Simulation summary

r²SCAN on HSE06 geometries run on h-BN, oxygen incorporated on the nitrogen sublattice complexed with aluminum incorporated on the boron sublattice, at the measured lattice, charge 0, spin 1/2, about Cs symmetry, nucleus: B with 3 N at 1.47 to 1.51 Å, with the most spin (remark: in a test radical the isotropic part was over 25% off the all-electron value) finished: isotropic ¹¹B hyperfine coupling a = 39.8 MHz, axial ¹¹B hyperfine coupling b (A∥ = a + 2b) = 18.4 MHz